Computed values

[non-SCC DFTB (tight binding)] high quartz (SiO₂): energy relative to the Pna21 structure = 1.76 meV/atom
[r²SCAN] rhombohedral MgSiN₂ (space group R3̄m) (remark: doubtful: it includes the strain energy of another functional's geometry): energy relative to the Pna21 structure = 297.3 meV/atom